DFT results

| Compound | System | Functional | Remark | Result |
|---|---|---|---|---|
| a-InGaO (In:Ga = 1:5) | O atom (bonded to 1 In and 2 Ga at 1.83 to 2.09 Å), defect-free, quenched sample 6 | r2SCAN | such values missed their lab check; a learned potential made the glass | quadrupole coupling C_Q of ¹⁷O 5.26 MHz; field-gradient asymmetry η 0.78 |
| a-InZnO (In:Zn = 2:1) | O atom (bonded to 2 In and 2 Zn; 3.02 Å from the defect) at an O vacancy holding one H (charge +1; as H on metal; the missing O was bonded to 3 In; nearest metals In at 1.7 Å, In at 2.0 Å, In at 3.3 Å, Zn at 3.5 Å and In at 3.6 Å) | r2SCAN | such values missed their lab check; a learned potential made the glass; includes a lasting rearrangement of the glass | quadrupole coupling C_Q of ¹⁷O 2.58 MHz; field-gradient asymmetry η 0.77 |
| amorphous In-Ga-Zn oxide (In:Ga:Zn = 2:1:3) | O atom (bonded to 2 In, 1 Ga and 1 Zn; to 2 In and 1 Zn without the defect; 2.82 Å from the defect) at interstitial H (charge -1; as a hydroxyl; nearest metals Zn at 2.3 Å, In at 2.5 Å, Zn at 2.6 Å, In at 2.8 Å and In at 2.8 Å) | r2SCAN | such values missed their lab check; a learned potential made the glass; it may ionize in a larger cell; metals trap two of the electrons, and in HSE06 such forms are almost never as stable as charge +1 | quadrupole coupling C_Q of ¹⁷O -2.28 MHz; field-gradient asymmetry η 0.37 |
| amorphous In-Ga-Zn oxide (In:Ga:Zn = 2:3:1) | O atom (bonded to 1 In and 2 Ga; 3.22 Å from the defect) at an O vacancy (charge 0; the missing O was bonded to 2 Ga and 1 Zn; nearest metals Ga at 0.9 Å, Ga at 2.0 Å, Zn at 2.2 Å, Zn at 2.9 Å and Ga at 3.2 Å) | r2SCAN | such values missed their lab check; a learned potential made the glass; includes a lasting rearrangement of the glass | quadrupole coupling C_Q of ¹⁷O 5.22 MHz; field-gradient asymmetry η 0.53 |
| a-GaZnO (Ga:Zn = 1:1) | O atom (bonded to 1 Ga and 2 Zn; 3.40 Å from the defect) (the lower in coupling of 2 such) at an O vacancy holding one H (charge -1; as H on metal; the missing O was bonded to 1 Ga and 3 Zn; nearest metals Zn at 1.7 Å, Ga at 1.7 Å, Zn at 1.8 Å, Zn at 2.1 Å and Zn at 3.7 Å) | HSE06 on r2SCAN geometries | such values missed their lab check; a learned potential made the glass; it may ionize in a larger cell; metals trap two of the electrons | quadrupole coupling C_Q of ¹⁷O 5.02 MHz |
| amorphous In-Zn oxide (In:Zn = 5:1) | O atom (bonded to 3 In and 1 Zn at 1.94 to 2.42 Å), defect-free, quenched sample 3 | r2SCAN | such values missed their lab check; a learned potential made the glass | quadrupole coupling C_Q of ¹⁷O -1.56 MHz; field-gradient asymmetry η 0.45 |
| amorphous In-Ga-Zn-O (In:Ga:Zn = 3:2:1) | O atom (bonded to 3 In and 1 Ga at 2.02 to 2.25 Å), defect-free, quenched sample 4 | HSE06 on r2SCAN geometries | such values missed their lab check; a learned potential made the glass | quadrupole coupling C_Q of ¹⁷O -2.36 MHz |
| a-InGaO (In:Ga = 2:1) | O atom (bonded to 1 In and 2 Ga at 1.89 to 2.12 Å), defect-free, quenched sample 6 | HSE06 on r2SCAN geometries | such values missed their lab check; a learned potential made the glass | quadrupole coupling C_Q of ¹⁷O 4.90 MHz |